Simulation summary

- Pb5SeS4 [I4/m, no. 87]: HSE06 computed energy gap 0.85 eV
- Mg2HgCdS4 [P-42m], (001) surface: r2SCAN surface formation energy 0.48 J/m²
- Sb2TeS5 [Cmcm, no. 63]: HSE06+D3 computed energy gap 0.54 eV
- CaO2 [I4/mmm, no. 139]: r2SCANh (remark: without LO-TO splitting) top zone-centre optical mode 954 cm-1
- cubic perovskite PbMoO3 [Pm-3m]: r2SCAN computed energy gap 0.00 eV
- K2CdSnTeSeS2 [Cc, no. 9]: r2SCANh computed direct band gap 1.26 eV, computed E_g (with SOC) 1.24 eV, ρ_calc 3.76 g/cc, energy relative to the most stable decomposition products 35 meV per atom
- Si2Te3 [P1], temperature: 600, bands: hse06, carriers: electrons, doping: 19: phonons at Γ and the response to a field (r2SCAN+rVV10) static relative permittivity supplied to AMSET 8.3, effective polar-optical-phonon (POP) energy 25 meV
- Cr(IO3)(SeO3) [P3, no. 143], (0001) facet: r2SCAN+U surface formation energy 0.71 J/m²